First-principles data

crystal  case  method  remark  E(+2/0) − EV, with EV of amorphous InGaZnO4 [eV]
V_O near the a-SiO2/a-InGaZnO4 interface  0.1 Å into the a-SiO2 from interface 2  DFT-HSE06  one site in one model; a nearby site is lower; a lower state of another sort isn't counted; this method missed its lab check  1.96